DFT results

When wurtzite GaN doped with 16.7% In on the cation sites (σ = 0, Ga40In8N48 SQS (one configuration), lowest path found for P reversal of 48 f.u., no constraint on the path) is calculated with HSE06 on r2SCAN+rVV10 geometries, the calculated energy gap (at the transition state) is 2.5 eV.
When t-ZrO2 (space group P42/nmc) with uncompensated vacancies on 1.56% of the O sublattice (sharing the in-plane lattice of the polar phase's (001) film at +2% biaxial strain, in the orientation where its own energy is lowest, Zr32O63 computational cell) is calculated with HSE06 on r2SCAN+rVV10 geometries (remark: not checked against measurements; the tetragonal cell is distorted, and is tetragonal only on average), the calculated energy gap (counting any defect levels) is 2.4 eV.
When Al0.67Sc0.33N:Ga (8.33 cat%), layered hexagonal structure with the layers fixed flat (in-plane lattice fixed to that of wurtzite (0001) at -2% biaxial strain, one Al28Sc16Ga4N48 special quasirandom structure) is calculated with r2SCAN+rVV10 (remark: the same calculation in HSE06 missed its lab check), the calculated energy gap (counting any defect levels) is 2.0 eV.
We ran HSE06 on r2SCAN+rVV10 geometries on polar orthorhombic (Pca21) HfO2 ((011) film at -2% biaxial strain, uniform polarization reversal with oxygen crossing the cation planes, through Pbcm) and found that its calculated energy gap (at the transition state) is 6.0 eV.
When a vertical heterostructure of one MoSe2 monolayer on one polar α-In2Se3-type Ga2Se3 monolayer (√3×√3 polar layer rotated 30° and strained to the 2×2 MoSe2 lattice, with its polarization and tetrahedrally coordinated side toward the overlayer) is calculated with r2SCAN+rVV10 (remark: not checked against measurements), the calculated energy gap is 1.3 eV.
We ran HSE06 on r2SCAN+rVV10 geometries on wurtzite ZnO with Cd on 25% of the cation sites (stress-free, one quasi-random Zn36Cd12O48 cell, lowest unconstrained path found for polarization reversal in 48 formula units) and found that its calculated energy gap (at the transition state) is 2.0 eV.
We ran DFT-r2SCAN on Hf0.5Zr0.5O2:Pb (9.38 cat%) in the monoclinic P21/c phase with compensating V_O on 4.69% of sites (cell and ions relaxed to zero stress, single Zr15Hf14Pb3O61 SQS cell) (remark: not checked against measurements) and found that its calculated energy gap (counting any defect levels) is 3.2 eV.
When HfO2:Y (6.25 cat%) in the monoclinic P21/c phase with compensating V_O on 1.56% of sites (in-plane cell vectors of the polar phase's (111) plane scaled by +1% biaxial strain, own orientation of lowest energy, one special quasi-random Hf30Y2O63 cell) is calculated with r2SCAN+rVV10 (remark: not checked against measurements), the calculated energy gap (counting any defect levels) is 3.9 eV.
When Ge-doped monoclinic ZrO2 (P21/c) with 6.25% of cation sites substituted (cell and ions relaxed to zero stress, single Zr30Ge2O64 SQS cell) is calculated with DFT-HSE06 (remark: not checked against measurements), the calculated energy gap (counting any defect levels) is 5.3 eV.
We ran HSE06 on r2SCAN+rVV10 geometries on wurtzite-phase AlN in which 2.08% vacancies on the cation sublattice are compensated by 2.08% vacancies on the nitrogen sublattice (zero stress, Al47N47 supercell, homogeneous polarization switching via the layered hexagonal phase) and found that its calculated energy gap (at the transition state) is 2.3 eV.
We ran HSE06 on r2SCAN+rVV10 geometries on wurtzite AlN with Zn on 12.5% of the cation sites and Mo on 4.17% of the cation sites (stress-free, one quasi-random Al40Zn6Mo2N48 cell, uniform polarization reversal through the layered hexagonal structure) (remark: a structure has almost no gap, so the k-mesh may be too coarse) and found that its calculated energy gap (at the transition state) is 0.7 eV.
We ran DFT (LDA) on wurtzite GaN doped with 33.3% In on the cation sites (cell and ions relaxed to zero stress, single Ga32In16N48 SQS cell) (remark: the same calculation in HSE06 missed its lab check) and found that its calculated energy gap (counting any defect levels) is 1.1 eV.
When polar orthorhombic (Pca21) ZrO2 with Ca on 3.12% of the cation sites and compensating vacancies on 1.56% of the O sites ((001) film at -1% biaxial strain, one quasi-random Zr31CaO63 cell, uniform polarization reversal through the tetragonal structure) is calculated with HSE06 on r2SCAN+rVV10 geometries, the calculated energy gap (at the transition state) is 5.4 eV.
When wurtzite-type AlN with magnesium substituted on 8.33% and titanium on 8.33% of the cation sites ((0001) film, biaxial strain ε = -3%, one Al40Mg4Ti4N48 quasirandom cell, lowest-lying unconstrained +P to −P path found, 48 f.u.) is calculated with HSE06 on r2SCAN+rVV10 geometries, the calculated energy gap (at the transition state) is 3.1 eV.
When polar orthorhombic (Pca21) ZrO2 with Al on 6.25% of the cation sites, compensating vacancies on 1.56% of the O sites and uncompensated vacancies on 1.56% of the O sites (stress-free, one quasi-random Zr30Al2O62 cell) is calculated with HSE06 on r2SCAN+rVV10 geometries (remark: not checked against measurements), the calculated energy gap (counting any defect levels) is 2.1 eV.
When anatase TiO2 with 1 Sn for Ti in 8 formula units ((101) film at 0% biaxial strain, space group P-42m) is calculated with HSE06 on r2SCAN+rVV10 geometries (remark: not checked against measurements), the calculated energy gap is 3.7 eV.
We ran DD-PBE0 on r2SCAN+rVV10 geometries on BaTiO3 (perovskite) (pseudomorphic (110) layer, biaxial strain ε∥ = +2%, sp. gr. Cm) (remark: not checked against measurements) and found that its calculated energy gap is 4.1 eV.
When wurtzite GaN with Zn on 16.7% of the cation sites and Si on 16.7% of the cation sites ((0001) film at 0% biaxial strain, one quasi-random Ga32Zn8Si8N48 cell) is calculated with HSE06 on r2SCAN+rVV10 geometries (remark: this method missed its lab check), the calculated energy gap (counting any defect levels) is 2.7 eV.
We ran HSE06 on r2SCAN+rVV10 geometries on polar orthorhombic (Pca21) ZrO2 with Sc on 6.25% of the cation sites and compensating vacancies on 1.56% of the O sites ((001) film at +1% biaxial strain, one quasi-random Zr30Sc2O63 cell, uniform polarization reversal through the tetragonal structure) and found that its calculated energy gap (at the transition state) is 5.4 eV.
We ran HSE06 on r2SCAN+rVV10 geometries on t-Hf0.5Zr0.5O2:Sc (P42/nmc) with 6.25% Sc on the cation sublattice and 1.56% charge-compensating V_O on the O sublattice (in-plane cell vectors of the polar phase's (111) plane scaled by -3% biaxial strain, own orientation of lowest energy, one special quasi-random Hf15Zr15Sc2O63 cell) (remark: not checked against measurements; the tetragonal cell is distorted, and is tetragonal only on average) and found that its calculated energy gap (counting any defect levels) is 5.1 eV.
When AlN:B (layered hexagonal, planarity enforced, 8.33% of all cation sites, alternate (0001) planes doped) (σ = 0, Al44B4N48 supercell) is calculated with DFT (LDA) (remark: the same calculation in HSE06 missed its lab check), the calculated energy gap (counting any defect levels) is 3.6 eV.
When w-AlN with 12.5% O on the anion sublattice and 4.17% compensating vacancies on the cation sublattice (zero stress, Al46N42O6 supercell, homogeneous polarization switching via the layered hexagonal phase) is calculated with HSE06 on r2SCAN+rVV10 geometries, the calculated energy gap (at the transition state) is 4.8 eV.
We ran HSE06 on r2SCAN+rVV10 geometries on layered hexagonal phase of GaN containing calcium at 4.17% and hafnium at 4.17% of the cation sites, constrained to stay flat (cell and ions relaxed to zero stress, single Ga44Ca2Hf2N48 SQS cell) (remark: this method missed its lab check) and found that its calculated energy gap (counting any defect levels) is 2.6 eV.
When La-doped m-ZrO2 (P21/c, 6.25% cation substitution, 1.56% of O sites vacant for charge compensation, dopants filling successive cation planes normal to the polar-phase c axis) (σ = 0, Zr30La2O63 supercell) is calculated with r2SCAN+rVV10 (remark: not checked against measurements), the calculated energy gap (counting any defect levels) is 3.9 eV.
We ran HSE06 on r2SCAN+rVV10 geometries on Sc-substituted wurtzite GaN (25% of all cation sites) with neighboring c-plane cation layers filled one by one (unstressed, Ga36Sc12N48 simulation cell, polarization switching of 48 f.u. along the lowest unconstrained path identified) and found that its calculated energy gap (at the transition state) is 3.3 eV.
We ran HSE06 on r2SCAN+rVV10 geometries on anatase TiO2 co-doped with 1 Sc and 1 Sb on Ti sites per 8 formula units (most stable configuration found, cell and ions fully relaxed, Cm symmetry) (remark: not checked against measurements) and found that its calculated energy gap is 3.8 eV.
When wurtzite Al0.67Sc0.33N doped with 16.7% B on the cation sites (ε = -3% (biaxial), (0001) film, Al24Sc16B8N48 SQS supercell, collective wurtzite-to-wurtzite inversion via the layered-hexagonal geometry) is calculated with HSE06 on r2SCAN+rVV10 geometries, the calculated energy gap (at the transition state) is 3.4 eV.
We ran HSE06 on r2SCAN+rVV10 geometries on a 0°-aligned WSe2/WSe2 bilayer (bottom layer AbA, top layer BcB) (-1% in-plane biaxial strain, sites labeled bottom to top, uppercase for anions and lowercase for cations) (remark: not checked against measurements) and found that its calculated energy gap is 2.0 eV.
We ran DFT-HSE06 on monoclinic (P21/c) HfO2 with Eu on 12.5% of the cation sites and compensating vacancies on 3.12% of the O sites (stress-free, one quasi-random Hf28Eu4O62 cell) (remark: not checked against measurements; 4f levels left out) and found that its calculated energy gap (counting any defect levels) is 5.3 eV.
We ran HSE06 on r2SCAN+rVV10 geometries on ZrO2:(Sc,Nb) in the polar Pca2₁ phase, on 3.12% and 3.12% of cation sites respectively (all stresses relaxed to zero, one SQS model Zr30ScNbO64, homogeneous (not domain-wall) switching with polar and spacer layers swapped) (remark: another path to the same state is lower) and found that its calculated energy gap (at the transition state) is 5.2 eV.
We ran DFT-PBEsol on Hf0.5Zr0.5O2:La (12.5 cat%) in the monoclinic P21/c phase with compensating V_O on 3.12% of sites (in-plane cell vectors of the polar phase's (001) plane scaled by +2% biaxial strain, own orientation of lowest energy, one special quasi-random Hf14Zr14La4O62 cell) (remark: not checked against measurements) and found that its calculated energy gap (counting any defect levels) is 3.6 eV.
When polar o-HfO2 with 6.25% of the cations replaced by Si (uniform cation-plane-crossing switching path through Pbcm (oxygen crosses), (111) film, ε_biax = +1%, one quasirandom Hf30Si2O64 cell) is calculated with HSE06 on r2SCAN+rVV10 geometries, the calculated energy gap (at the transition state) is 5.6 eV.